{"compound": "CsRbHgTe", "space_group": "F-43m", "system": "neutral Cs-on-Rb antisite, 32-atom cell", "method": "HSE", "calculated widest gap near the Fermi level [eV]": 2.523, "calculated gap between filled and empty levels [eV]": 2.523}